According to r2SCAN+rVV10, Ca and Si co-doped wurtzite GaN (16.7% and 16.7% of cation sites, respectively) (σ = 0, single SQS configuration, Ga32Ca8Si8N48) (remark: not checked against measurements) has an ε⊥^S (static, E ⊥ c) of 10.68 and a static k value along c at fixed strain of 11.89. At the LDA level, Mg and Ti co-doped wurtzite AlN (25% and 25% of cation sites, respectively) (σ = 0, single SQS configuration, Al24Mg12Ti12N48) shows an ε⊥^S (static, E ⊥ c) of 10.30 and a static k value along c at fixed strain of 13.25.